Within r²SCAN+rVV10, Ti2Se3 (space group R-3m, no. 166) is found to have a density of states within about 0.2 eV of the Fermi level of 0.831 states/eV per atom.